1. YGaH6 (space group R-3m), -1% biaxial strain in the (0001) plane: DFT (LDA) mean density of states in a window of roughly ±0.2 eV centred on EF 0.109 states/eV per atom